Calculated properties

PBEsol ΔSCF on r2SCAN+rVV10 geometries gives a surface Mo atom (bonded to 10 Mo, and to C and Al of the adsorbate; 0.1 Å above the adsorbate-free surface's top heavy atom) beside the adsorbed product of the step AlMe2* → AlMe* + Me* (earlier: AlMe3 monomer dissociates at its bond to Me) on bare Mo(110) (coverage 0.89 per nm²) (remark: its lab check passed, but had no case like this; the product may have lower forms) a core-level Mo 3d5/2 binding energy (from the Fermi level, calibrated to one measured line) of 227.81 eV and a core-level Mo 3d5/2 binding-energy shift (relative to the substrate's own line) of -0.09 eV.